Compound; Symmetry; Theory; Shear modulus [GPa]; Elastic modulus [GPa]
Ti11Si5; Amm2; r²SCAN; 78; 196
alpha-sodium metavanadate; -; GGA-PBEsol; 18; 46
K2NaTlSn2O6; Cm; r²SCAN; 38; 96
Hg3Te2Br2; I213; r²SCAN+rVV10; 6; 17
AlTiVO4; Imma; r²SCAN; 88; 232
TaRu2; I4/mmm; r²SCAN; 86; 232
MgZnBeTe3; Cc; r²SCAN+rVV10; 23; 61
Zr19MoSb12N3Te; P312; r²SCAN; 58; 150
Ca3AuSi4; P-6; r²SCAN; 35; 87
LiIn2GaSb2Te2; P-4m2; r²SCAN+rVV10; 17; 45
FeCrO3; R3c; r²SCAN+U; 108; 279
InHf9TaO21; P-1; r²SCAN; 77; 197
Ni8Al2Si; I4/mmm; r²SCAN; 82; 216
KBa7V4O16TeI; Cm; r²SCAN; 15; 39
Cu2MgSiSe2S2; C2; r²SCAN; 29; 77
Er6NiAl5O18; P-1; r²SCAN; 116; 295
NaTi6Ta4V3NS25; P3; r²SCAN; 15; 37
GeSi3H2Br2; Pm; r²SCAN+rVV10; 17; 43
La5Tl2; C2/c; r²SCAN; 12; 32
Pt6Sn5; C2/c; GGA-PBEsol; 47; 128
MgHg10TcSe4S8; P1; r²SCAN+rVV10; 12; 34
Cd3ZnO4; R-3m; r²SCAN+rVV10; 53; 142
Cr9Si2O15(CH3)2(BO3); P-1; r²SCAN+U+rVV10; 26; 62
Fe3Ga2; I4/mmm; r²SCAN; 40; 110